| Formula | System | Theory | Remark | Result |
|---|---|---|---|---|
| isolated slab with 2 metal-atom layers built from bulk P42/nmc Hf0.5Zr0.5O2 in the (110) orientation | indices based on a 3.6 × 3.6 × 5.2 Å unit cell, Hf and Zr ordered on alternate planes, no adsorbates, symmetry fixed | r²SCAN+rVV10 | not checked against measurements; keeps its phase only while its symmetry is held | mean Bader charge of the cations in cation layer 1, counted inward from the surface and averaged over the two faces 2.57 e |
| a free-standing (110) film of 8 cation layers cut from monoclinic (P21/c) ZrO2 | in-plane lattice relaxed, with areas as cut, bare | r²SCAN+rVV10 | not checked against measurements | mean Bader charge of the cations in cation layer 1, counted inward from the surface and averaged over the two faces 2.60 e; mean Bader charge of the cations in cation layer 2, counted inward from the surface and averaged over the two faces 2.65 e; mean Bader charge of the cations in cation layer 3, counted inward from the surface and averaged over the two faces 2.67 e; mean Bader charge of the cations in cation layer 4, counted inward from the surface and averaged over the two faces 2.67 e |
| isolated slab with 8 metal-atom layers built from bulk ferroelectric Pca21 HfO2 in the (011) orientation | polar axis: c, cell: 1x2 (74 Å²), adsorbates: OH⁻ (positive face) and H⁺ (negative face), pairs per cell: 1 | r²SCAN+rVV10 | not checked against measurements | average Bader charge on the cations of cation plane 1, counting from the surface with positive polarization charge 2.59 e; average Bader charge on the cations of cation plane 2, counting from the surface with positive polarization charge 2.65 e; average Bader charge on the cations of cation plane 3, counting from the surface with positive polarization charge 2.65 e; average Bader charge on the cations of cation plane 4, counting from the surface with positive polarization charge 2.66 e; average Bader charge on the cations of cation plane 5, counting from the surface with positive polarization charge 2.66 e; average Bader charge on the cations of cation plane 6, counting from the surface with positive polarization charge 2.66 e |